Computed values

According to r2SCAN, Li₅Cu₂Si₂ in #164 has a shear modulus of 46 GPa and a Young's modulus of 104 GPa.
According to r2SCAN, a (010) slab of indium orthoniobate in #13 has a surface energy of 0.9 J/m2.
According to r²SCAN+rVV10, MgGa2SiAs4 in I-4 has a bulk modulus of 70 GPa.
At the r2SCAN level, pyrochlore Tb₂Hf₂O₇ shows a density of 9.10 g/cm³ and an energy above competing phases of 21 meV/atom.
According to PBEsol with the coupling to phonons, VB₃ in #166 has a Sommerfeld coefficient γ of 2.70 mJ/(mol K²).
According to r²SCAN+rVV10, ordered W₀.₅Mo₀.₅O₃ in #6 has a density of 6.35 g/cm³, an energy above competing phases of 48 meV/atom and a cohesive energy of 6.10 eV/atom.
According to r2SCAN, the (100) surface of Ni2FeO4 in Fd-3m has a surface energy of 1.3 J/m2.
According to r²SCAN+rVV10, a (201) slab of K₂Hg₂CdS₄ in #60 has a surface energy of 0.4 J/m2.
At the HSE06 level, ordered PtSe₀.₂S₀.₈ in #84 shows a calculated least direct gap of 1.65 eV.
At the r²SCAN+rVV10 level, TlHg₃Cd₃SnAs₃Se₁₂ in #146 shows a volume of 29 Å³/atom.
At the r²SCAN+rVV10 level, monoclinic GaTe in C2/m shows a shear modulus of 15 GPa and a Young's modulus of 37 GPa.
At the r²SCAN+rVV10 level, Li₂In₄Se₄S in #164 shows a density of 4.79 g/cm³, an energy above competing phases of 24 meV/atom and a cohesive energy of 3.37 eV/atom.
At the r2SCAN level, Li₂BeGeS₄ in #82 shows a volume of 18 Å³/atom.
According to r²SCAN+rVV10, Y₄Ta₁₉Bi₄Sb₆O₄ in #1 has a density of 12.63 g/cm³, an energy above competing phases of 132 meV/atom, a cohesive energy of 6.59 eV/atom and a states at Fermi level of 0.30 per eV per atom.
At the revTPSS level, TiRe₄N₃ in #187 shows a calculated band gap of 0.0 eV.
According to ensemble Monte Carlo (on r²SCAN's valleys corrected by HSE06), BaCdOS in #186 (bands: hse06, direction: fastest, kelvin: 300, field: 100, length: 50) has a maximum drift velocity of electrons of 1.82 10⁷ cm/s, a field at which electrons reach 90% of their maximum velocity of 150 kV/cm, a field at the electrons' peak velocity of 200 kV/cm, a fall of the electrons' velocity between the field of its maximum and twice that field of 33 %, a drift velocity of electrons at 100 kV/cm of 1.21 10⁷ cm/s and a mean energy of electrons at 100 kV/cm of 0.074 eV.